Computed values

Compound  Space group  System  Functional  Remark  Result
Ho$_{6}$SbO$_{12}$  R$\bar{3}$  -  Meep, on r2SCAN  -  extinction ratio of the wire grid at 193 nm 9.0 dB; optical transmission through the wire-grid polarizer (WGP) at 193 nm 55 %
ErZrMn$_{4}$Si$_{4}$  P4/mmm  gap: HSE06, wavelength: 193, period: 100, width: 30, height: 150  an index that was given by hand  with an index that was given by hand  extinction ratio of the wire grid at 193 nm 22.0 dB; optical transmission through the wire-grid polarizer (WGP) at 193 nm 33 %; n$_{film}$(193 nm) 1.80; optical constant k of the film at 193 nm 2.54
Mg$_{2}$Rh$_{3}$Al  P$\bar{3}$m1  -  Meep, on r2SCAN  -  extinction ratio of the wire grid at 193 nm 14.2 dB; optical transmission through the wire-grid polarizer (WGP) at 193 nm 25 %
Nd3Bi2Se  P-3m1  -  Meep, on r2SCAN+rVV10  -  extinction ratio of the wire grid at 193 nm 20.3 dB; optical transmission through the wire-grid polarizer (WGP) at 193 nm 30 %